DFT results

Fr2SnI4 (I4/mmm) by HISS => computed minimum direct band gap 1.689 eV
PdTl2Br2Cl4 (100) (No. 139), slab thickness = 6.9 Å by DFT-HSE06 => ionization energy 7.7 eV
Cu2Al2SeTe3 (No. 8) by N12 => direction-averaged hole mass m_h (harmonic mean) 0.508 mₑ
K2RuO2F4 (No. 12), neutral potassium-site vacancy (VK), 36-atom supercell by r²SCAN+D3(BJ) => net μ_spin per cell 1 Bohr magnetons, maximum local spin moment 0.184 Bohr magnetons
Sr2ZnAl3 (010) (No. 8), slab thickness = 9.4 Å by DFT-PBEsol => work function φ 3.4 eV
Ta5W4 (110) (No. 139), slab thickness = 13.7 Å by DFT-PBEsol => specific surface energy 3.0 J/m^2
Sc4Al3N7 (No. 8), neutral scandium-site vacancy (VSc) (site 1 of 4), 42-atom supercell by DFT-PBEsol (remark: doubtful) => net μ_spin per cell 0.450 Bohr magnetons, maximum local spin moment 0.048 Bohr magnetons
LiNbWO6 (100) (No. 113), slab thickness = 7.0 Å by optPBE-vdW => E_vac − E_CBM 5.1 eV
B4P3As (No. 121) by evGW0@PBEsol => computed band gap E_g 1.8 eV
BaNb7O9 (No. 123), oxygen-site selenium (SeO) (site 1 of 4), 1 in every 18 substituted by DFT-HSE06 => density of states N(E) averaged over approximately E_F ± 0.4 eV 0.152 states/eV per atom
La3Pd4Ge4 (No. 12), germanium-site arsenic (AsGe) (5-fold site), 1 in every 12 substituted by DFT-PBEsol => a-axis lattice constant 6.013 Å, lattice constant b 25.17 Å, c-axis lattice parameter 4.151 Å, average distance from the dopant site to its 5 nearest neighbors 2.548 Å, atomic volume change ΔΩ/Ω_0 0.050 %
FeCoPt6 (No. 225) by MACE-MPA-0 (machine-learned potential) => atomic volume 15 Å³/atom
SnPt2O6 (C2/m), sheet, 2 layers by r²SCAN+D3(BJ) => computed band gap E_g 2.0 eV
K2BaCuN6O12 (No. 69) by DFT-r2SCAN => maximum local spin moment 0.554 Bohr magnetons
Co4IrPtCu4Al6 (Fmm2) by DFT-r2SCAN (remark: doubtful: it includes the strain energy of another functional's geometry) => formation energy referenced to the Pmm2 phases of Co2PtCu2Al3 and Co2IrCu2Al3 13.86 meV/atom
BaAu4As2, (100)-oriented film, ≈12-Å-thick layer with the outermost Au substituted by Hg, indices in the ordered crystal's lattice basis by DFT-HSE06 => computed band gap E_g 0.0 eV
V4Mo2MnFe (No. 25) by r²SCAN+rVV10 (remark: doubtful: the average over energy may be far from the value at the Fermi level itself, and can even change the other way) => density of states N(E) averaged over approximately E_F ± 0.4 eV 0.613 states/eV per atom
TaV5C4 (No. 12) by MACE-MPA-0 (machine-learned potential) => atomic volume 11 Å³/atom
Fe2Co4CGe2, (101)-oriented film, film thickness ~12 Å, {111}-oriented with respect to the parent cubic axes, Rh in place of the outermost Co by DFT-HSE06 => computed band gap E_g 0.0 eV
V10Mo (C2/m), (100) surface, 10.6 Å film by r²SCAN-L => density of states N(E) averaged over approximately E_F ± 0.2 eV 1.388 states/eV per atom
Ba4Sr3Ca2 (No. 12) by PET-OMAD-S (machine-learned potential) => atomic volume 51 Å³/atom
Ba2Pd4As3Bi (No. 21), palladium-site copper (CuPd) (site 2 of 3), 1 in every 12 substituted by DFT-PBEsol => density of states N(E) averaged over approximately E_F ± 0.4 eV 0.512 states/eV per atom
Y4InSe2S (No. 139) by DFT-PBEsol => atomic volume 24 Å³/atom
Mg3La4Ag (No. 123) by DFT-r2SCAN => density of states N(E) averaged over approximately E_F ± 0.4 eV 0.988 states/eV per atom
BeCdSn2As4 (100) (No. 82), slab thickness = 11.6 Å by DFT-r2SCAN => E_vac − E_CBM 4.0 eV
Li3IrO4 (No. 2), neutral oxygen-site vacancy (VO) (next to 1 Ir and 5 Li), 32-atom supercell by LAK (remark: doubtful) => net μ_spin per cell 0.332 Bohr magnetons, maximum local spin moment 1.187 Bohr magnetons
AgTeSe4 (P2/c) by PET-OMAD-S (machine-learned potential) (remark: doubtful: it relaxed to a cell whose proportions differ from the given one's by over 8%; without LO-TO splitting) => highest optical phonon frequency at Γ 235 cm-1
Pd5Au2Zn2 (010) (No. 12), slab thickness = 4.0 Å by MACE-MPA-0 (machine-learned potential) => specific surface energy 1.2 J/m^2
Nb2VMo (110) (No. 225), slab thickness = 11.2 Å by DFT-r2SCAN => specific surface energy 2.5 J/m^2
La3AgO6 (No. 10) by HSE12 => computed band gap E_g 2.8 eV
Co2AgCu2 (No. 160), copper-site aluminum (AlCu) (next to 6 Co and 6 Cu), 1 in every 14 substituted by DFT-r2SCAN => a-axis lattice constant 2.595 Å, c-axis lattice parameter 32.62 Å, average distance from the dopant site to its 12 nearest neighbors 2.587 Å, atomic volume change ΔΩ/Ω_0 0.395 %
rocksalt HfC, hafnium-site gadolinium (GdHf), 1 in every 16 substituted by PBEsol+SOC => density of states N(E) averaged over approximately E_F ± 0.4 eV 0.158 states/eV per atom, net μ_spin per cell 6.846 Bohr magnetons, maximum local spin moment 6.686 Bohr magnetons, largest orbital moment magnitude on any atom 0.002 Bohr magnetons